formula; space group; system; functional; result; lab value
cubic Pd7Se4; P-43m, no. 215; -; DFT-r2SCAN; magnetic moment per atom 0.00 Bohr magnetons per atom; -
trigonal SiC; P3, no. 143; -; DFT-r2SCAN; calculated band gap Eg 2.75 eV; "SiC (3C): band gap 2.3 eV (indirect; same value listed for 0 K and room temperature)"
Mg6Rh; Cmcm; (221) surface; DFT-r2SCAN; electron work function 3.66 eV; -
orthorhombic Nb10Co2Pt3; Pnnm, no. 58; -; DFT-r2SCAN; "G 98 GPa; E-modulus 255 GPa"; -
orthorhombic Li2CuI3; Cmc2_1, no. 36; point defect Te(I); the study of a defect (r²SCAN, against HSE06's band edges); defect formation energy (DFE) with EF at the center of the band gap, under defect-favoring growth conditions 0.69 eV; -
tetragonal HgIn2SnS6; I4_1/amd, no. 141; -; r²SCAN+rVV10; mean atomic volume 23.7 Å^3/atom; -
NaTh2Ga2Ge2N2; R-3m; -; r²SCAN+rVV10; mean atomic volume 20.4 Å^3/atom; -
trigonal La12BiMg3Al5Se27; P3, no. 143; -; DFT-HSE06; calculated band gap Eg 1.82 eV; -
orthorhombic La12ScPd11AgSn11; Amm2, no. 38; -; DFT-r2SCAN; mean atomic volume 24.3 Å^3/atom; -
tetragonal CuBe2InTe4; I-4, no. 82; point defect Sb(Te); the study of a defect (r²SCAN+rVV10, along one configuration coordinate); "room-temperature linewidth of the acceptor emission band 0.22 eV; defect electron-phonon coupling strength (Huang-Rhys S) 4.1"; -
orthorhombic NaOH·H2O; Pbca, no. 61; -; DFT-r2SCAN; energy cost of exfoliation per unit area (ΔE_exf) 9.4 meV Å⁻²; -
orthorhombic ordered BaGe0.5Si0.5; Amm2, no. 38; -; r²SCAN+rVV10; mean atomic volume 31.7 Å^3/atom; -
AlTcSi23O47; P1; -; DFT-HSE06; calculated band gap Eg 2.81 eV; -
tetragonal ordered Ga0.5Al0.5Sb; P-4m2, no. 115; -; DFT-HSE06; "calculated direct gap Eg^dir 1.40 eV; calculated Eg (with SOC) 1.18 eV"; -
Mo3B4; Immm; -; DFT-r2SCAN; magnetic moment per atom 0.00 Bohr magnetons per atom; -
PdAlF6; P-1; (110) surface; DFT-r2SCAN; surface energy per unit area 0.57 J m-2; -